{"compound": "cubic germanium(111)/hexagonal scandium oxysulfide (0001) heterointerface", "method": "r2SCAN+rVV10 with HSE06 band edges", "hole barrier from Ge into Sc2O2S [eV]": 2.03, "electron barrier from Sc2O2S into Ge [eV]": -0.54}
{"compound": "P21/c Ca3WO6(001) on F-43m CuCl(110)", "method": "r2SCAN+rVV10", "work of separation per unit area [J m-2]": 1.13, "smallest cross-interface atomic separation [angstrom]": 1.81, "interface dipole [eV]": -1.49}
{"compound": "β-Ga1.75Al0.25O3/β-Al0.75In0.5Ga0.75O3 heterostructure on a (010) β-Al0.75In0.5Ga0.75O3 substrate", "method": "a dielectric-dependent hybrid+SOC", "remark": "this method failed a lab check: barrier for holes", "hole barrier from β-Ga1.75Al0.25O3 into β-Al0.75In0.5Ga0.75O3 [eV]": 0.054}
{"compound": "amorphous Hf2Ta2O9–gallium nitride interface", "method": "r²SCAN", "remark": "a learned potential made the glass", "insulator density [g/cc]": 7.559, "insulator ε∞": 3.904}
{"compound": "tetragonal zirconia-structured zirconia(101) with a rhodium(001) overlayer", "method": "r2SCAN+rVV10 with HSE06 band edges", "electron injection barrier [eV]": 2.21}
{"compound": "copper–tungsten interface", "method": "r²SCAN", "specific interface energy σ_int [J m-2]": 1.336, "interfacial work of separation [J m-2]": 3.778}
{"compound": "monoclinic zirconia(110)/tetragonal germanium dioxide (100) heterointerface", "method": "r2SCAN+rVV10 with HSE06 band edges", "hole barrier from ZrO2 into GeO2 [eV]": 0.78, "electron barrier from GeO2 into ZrO2 [eV]": 2.23}
{"compound": "body-centered tetragonal indium(110) contact on indium monoselenide (0001) (P-6m2)", "method": "r2SCAN+rVV10 with HSE06 band edges", "remark": "this method failed a lab check: a barrier's change between two metals on one substrate", "electron injection barrier [eV]": -0.16, "hole injection barrier [eV]": 1.26}
{"compound": "Ia-3 Y2O3(110) on Fm-3m ZrO2(110)", "method": "r2SCAN+rVV10 with HSE06 band edges", "hole barrier from Y2O3 into ZrO2 [eV]": -0.57, "electron barrier from ZrO2 into Y2O3 [eV]": 0.12}
{"compound": "Fd-3m C(100) on P213 RuGe(100)", "method": "r2SCAN+rVV10", "work of separation per unit area [J m-2]": 3.67, "smallest cross-interface atomic separation [angstrom]": 1.91, "interface dipole [eV]": 1.46}
{"compound": "cubic magnesium aluminate (111) with a hexagonal technetium(10-11) overlayer", "method": "r2SCAN+rVV10", "smallest cross-interface atomic separation [angstrom]": 2.14, "interface dipole [eV]": 3.74}
{"compound": "zinc-blende beryllium telluride (110)/cubic silicon(110) heterointerface", "method": "HSE06", "remark": "this method missed its lab check", "electron barrier from Si into BeTe [eV]": 0.97}